When gaseous SiF2(SH) (name: difluoro(sulfanyl)silicon) is calculated with ωB97M-V//ωB97X-D3(BJ), the Si 3s component of the MO hosting the attached electron after geometry relaxation of the anion is 32 %, the Si 3p component of the MO hosting the attached electron after geometry relaxation of the anion is 31 %, the S 3p component of the MO hosting the attached electron after geometry relaxation of the anion is 22 %, the F 2p component of the MO hosting the attached electron after geometry relaxation of the anion is 10 %, the share of the attached electron's orbital in the relaxed anion not accounted for by the isolated atoms' occupied shells is 5 % and the root-mean-square (RMS) radius of the orbital occupied by the extra electron in the geometry-optimized anion is 1.9 Å.

When gaseous SiCl2(OtBu) (name: (tert-butoxo)dichlorosilicon) is calculated with ωB97M-V//ωB97X-D3(BJ), the Si 3s component of the MO hosting the attached electron after geometry relaxation of the anion is 33 %, the Si 3p component of the MO hosting the attached electron after geometry relaxation of the anion is 31 %, the Cl 3p component of the MO hosting the attached electron after geometry relaxation of the anion is 28 % and the root-mean-square (RMS) radius of the orbital occupied by the extra electron in the geometry-optimized anion is 2.0 Å.

We ran ωB97M-V//ωB97X-D3(BJ) on gaseous SiF4 (name: silicon tetrafluoride) (remark: the ion is at best metastable) and found that its Si 3s component of the MO hosting the attached electron after geometry relaxation of the anion is 37 %, its Si 3p component of the MO hosting the attached electron after geometry relaxation of the anion is 27 %, its F 2p component of the MO hosting the attached electron after geometry relaxation of the anion is 22 %, its share of the attached electron's orbital in the relaxed anion not accounted for by the isolated atoms' occupied shells is 12 % and its root-mean-square (RMS) radius of the orbital occupied by the extra electron in the geometry-optimized anion is 1.7 Å.

When gaseous SiOF (name: fluorooxosilicon) is calculated with ωB97M-V//ωB97X-D3(BJ), the Si 3s component of the MO hosting the attached electron after geometry relaxation of the anion is 35 %, the O 2p component of the MO hosting the attached electron after geometry relaxation of the anion is 34 %, the Si 3p component of the MO hosting the attached electron after geometry relaxation of the anion is 16 %, the F 2p component of the MO hosting the attached electron after geometry relaxation of the anion is 6 %, the share of the attached electron's orbital in the relaxed anion not accounted for by the isolated atoms' occupied shells is 7 % and the root-mean-square (RMS) radius of the orbital occupied by the extra electron in the geometry-optimized anion is 1.7 Å.

We ran ωB97M-V//ωB97X-D3(BJ) on gaseous SiClBr2I (name: dibromochloroiodosilane) and found that its Si 3s component of the MO hosting the attached electron after geometry relaxation of the anion is 29 %, its I 5p component of the MO hosting the attached electron after geometry relaxation of the anion is 27 %, its Br 4p component of the MO hosting the attached electron after geometry relaxation of the anion is 22 %, its Si 3p component of the MO hosting the attached electron after geometry relaxation of the anion is 14 % and its root-mean-square (RMS) radius of the orbital occupied by the extra electron in the geometry-optimized anion is 2.5 Å.

We ran ωB97M-V//ωB97X-D3(BJ) on gaseous SiCl2(NCO) (name: dichloro(isocyanato)silicon) and found that its Si 3s component of the MO hosting the attached electron after geometry relaxation of the anion is 32 %, its Si 3p component of the MO hosting the attached electron after geometry relaxation of the anion is 31 %, its Cl 3p component of the MO hosting the attached electron after geometry relaxation of the anion is 24 %, its N 2p component of the MO hosting the attached electron after geometry relaxation of the anion is 4 % and its root-mean-square (RMS) radius of the orbital occupied by the extra electron in the geometry-optimized anion is 2.0 Å.

When gaseous SiF3Cl (name: chlorotrifluorosilane) is calculated with ωB97M-V//ωB97X-D3(BJ), the Si 3s component of the MO hosting the attached electron after geometry relaxation of the anion is 35 %, the Si 3p component of the MO hosting the attached electron after geometry relaxation of the anion is 23 %, the Cl 3p component of the MO hosting the attached electron after geometry relaxation of the anion is 20 %, the F 2p component of the MO hosting the attached electron after geometry relaxation of the anion is 13 %, the share of the attached electron's orbital in the relaxed anion not accounted for by the isolated atoms' occupied shells is 8 % and the root-mean-square (RMS) radius of the orbital occupied by the extra electron in the geometry-optimized anion is 1.9 Å.